Computed values

At the DFT (r2SCAN) level, a neutral In vacancy in Sc2InAlO6 (R3) (40-atom cell) shows a mean radial displacement of the defect's first coordination shell (positive outward) of 0.170 Å and a largest displacement of a host atom of 0.368 Å.